Computed values

Zr3PtAl3Si2 (#189) was studied in PET-OMat-S (machine-learned potential), where its volume per atom equals 17.2 Å3/atom.
Within DFT (LDA), ordered ZnS0.5Te0.5 (#156) is found to have a volume per atom of 23.2 Å3/atom.
NbTaSi (#139) was studied in DFT (PBEsol), where its volume per atom equals 16.4 Å3/atom.
Within DFT (PBEsol), ZnPbF6 (R-3) is found to have a volume per atom of 11.5 Å3/atom.
Within PET-MAD-S 1.6 (machine-learned potential), MoNb2W3 (P4/mmm) is found to have a volume per atom of 16.6 Å3/atom.
ZrTi2Pt3GeSi2 (#8) was studied in PET-OMat-S (machine-learned potential), where its volume per atom equals 18.0 Å3/atom.
Within rVV10, monoclinic silicon monoarsenide (at 1.5 GPa) is found to have a volume per atom of 22.3 Å3/atom.
Within DFT (r2SCAN), La2Ir2Ni (Immm) (+1.5% biaxial strain in the (001) plane) is found to have a volume per atom of 21.3 Å3/atom.
ordered Cs1.5Rb0.5Te (#115) (+0.75% biaxial strain in the (001) plane) was studied in vdW-DF3-opt1, where its volume per atom equals 55.0 Å3/atom.
Within r²SCAN-L, AuCuAl (P3m1) is found to have a volume per atom of 14.9 Å3/atom.
Cd2PbSe2S2 (#42) was studied in DFT (PBEsol), where its volume per atom equals 27.4 Å3/atom.
YRu6P4 (P-6m2) was studied in DFT (r2SCAN), where its volume per atom equals 13.9 Å3/atom.
Within GFN1-xTB (tight binding), ordered Si0.5Ge0.5 (#69) (at 1 GPa) is found to have a volume per atom of 23.9 Å3/atom.
Sc3Co6ZnIn2 (#12) was studied in hybrid DFT (HSE06), where its volume per atom equals 14.1 Å3/atom.
Within SG4, Ta2CuRuNi2Ga2 (C222) is found to have a volume per atom of 13.6 Å3/atom.
Cd3Zn3S2Se4 (#156) was studied in PET-OMat-S (machine-learned potential), where its volume per atom equals 25.5 Å3/atom.